Simulation summary

crystal & space group & theory & remark & formation enthalpy [eV per atom] \\
\hline
Cd$_{6}$Se$_{5}$Te & Cm & LDA & - & -0.50 \\
GaInS$_{3}$ & R$\bar{3}$ & MACE-MPA-0 (machine-learned potential) & - & -0.49 \\
SnTi$_{2}$SrO$_{6}$ & P4/mmm & MACE-MPA-0+D3(BJ) (machine-learned potential) & - & -2.90 \\
Ni$_{2}$CoRuB$_{4}$ & Pm & PBEsol & doubtful: it includes the strain energy of another functional's geometry & -0.33 \\